Simulation summary

Calculations on a slab cut parallel to the (100) plane of Hf2IrSi2 (around 8 Å in thickness, indices relative to the ordered structure's axes) with vdW-DF2 yield a calculated band gap of 0.00 eV.